Simulation summary

r²SCAN+rVV10 gives the reaction In-O + H2 → In-H + H-O of one molecule with one In-O bond in non-crystalline InGaZnO₄ (at one 2.09 Å bond picked for a low transition state, with the attacked In bonded to 5 O, and the leaving O to 1 Zn and 2 In at angles of 93° and 132° to the bond) (remark: a learned potential made the glass; other bonds change too; includes a lasting rearrangement of the glass) a ZPE correction to the energy of the reactant complex (relative to the isolated molecule and pristine glass) of 0.13 eV. LAK with a full core hole on r²SCAN geometries gives an O atom (neighbours Zn at 1.91 Å (which has 4 O), In at 2.09 Å (5 O), In at 2.16 Å (6 O), Ga at 2.31 Å (4 O); 2.34 Å from the defect) at an O vacancy (charge 0; the missing O was bonded to 1 In, 1 Ga and 2 Zn; nearest metals In at 1.5 Å, Ga at 1.8 Å, Zn at 1.8 Å, Zn at 2.8 Å and Ga at 3.7 Å) in a-In–Ga–Zn–O with cation ratio In:Ga:Zn = 2:1:1 (1 eV broadening, energy scale calibrated to ZnO's measured peak) (remark: such values missed their lab check; a learned potential made the glass) an O K-edge onset energy (σ = 0.25 Mb) of 531.39 eV, an O K-edge XAS intensity-weighted average energy (IWAE, 528–548 eV) of 538.45 eV, a photon energy of the 1st of 4 absorption maxima at the oxygen K edge of 533.6 eV, a position of the 2nd of 4 oxygen K-edge absorption peaks of 535.3 eV, an energy of the 3rd of 4 absorption maxima at the oxygen K edge of 539.2 eV and an energy of the 4th of 4 peaks in the oxygen K-edge X-ray absorption spectrum of 546.3 eV. PBE0-D3(BJ)//ωB97X-D3(BJ) gives the gas-phase dissociative ionization e⁻ + MnCp(CO)(OH2) → MnCp(OH2)⁺ + CO + 2 e⁻ (remark: not checked against measurements; a ground state's spin is unsure) a minimum energy thermochemically required for the reaction at 0 K of 6.09 eV. ωB97X-D3(BJ) gives the reactant complex of the gas-phase abstraction Ir(EtCp)(CO)2 + O → Ir(cyclo[C(CH2CH2)CHCHCHCH])(CO)2 + OH (triplet) a S_rel (298 K, 1 bar, separated reactants as zero) of -117.2 J/(mol K), an iridium–oxygen interatomic distance for the additional bond joining the reactants of 2.37 angstrom, a MBO of the extra Ir–O bond between the two reactants of 0.47, a Hirshfeld charge of the first reactant fragment of 0.29 e and a net spin population on the first reactant fragment of 0.58. r2SCAN meta-GGA gives interstitial O in ZrN (space group Fm-3m) (under 1 bar each of H2O and H2, if no compound forms) (remark: not checked against measurements) a log10 of the equilibrium concentration of dissolved O in atoms per host atom at 100 °C of -22.8, a log10 of the equilibrium concentration of dissolved O in atoms per host atom at 400 °C of -13.7 and a log10 of the equilibrium concentration of dissolved O in atoms per host atom at 800 °C of -9.4. HSE06 on r²SCAN geometries predicts that a Ga atom (bonded to 5 O at 1.88 to 2.01 Å) in a-In–Ga–Zn–O with cation ratio In:Ga:Zn = 1:2:1 (defect-free, quenched sample 5) (remark: such values missed their lab check; a learned potential made the glass) has a ⁷¹Ga quadrupole coupling C_Q (eQV_zz/h) of 20.6 MHz. BEEF-vdW on rev-vdW-DF2 geometries predicts that an ordered monolayer of the alcohol C4H10O (R-OH → RO* + H*, R = butyl, H* on a surface anion) on bare (11̄02) surface of α-Al₂O₃ (2.74 molecules per nm², 2 per cell) (remark: this kind of calculation missed its lab check; such changes were mostly too negative; protons moved, so the layer isn't quite the equation's product) has a ΔΦ (vacuum level shift, no band bending) of -1.26 eV. r2SCAN meta-GGA gives Ti_Al–Y_Al in wurtzite aluminium nitride (charge +1) a Bader charge of one N atom 3.6 Å from the defect center of -2.28 e, a Bader charge of one Al atom 3.8 Å from the defect center of 2.40 e, a mean Bader charge per atom for 2 Al atoms lying 4.1 Å from the defect center of 2.40 e, a Bader charge of one N atom 4.3 Å from the defect center of -2.39 e and a mean Bader charge per atom for 2 Al atoms lying 4.4 Å from the defect center of 2.40 e.